HSE06+SOC run on lithium niobite (LiNbO2) finished: calculated widest DOS gap near the Fermi level EF = 2.396 eV, calculated energy gap between occupied and unoccupied states = 2.396 eV
HSE06 run on InGa2Al2P5 [Cm], (010) surface, 7.8 Å film finished: average nearest-neighbor distance = 2.354 Å, separation of the film's two opposite outermost atomic planes = 6.530 Å, minimum atomic pair distance r_min = 2.318 Å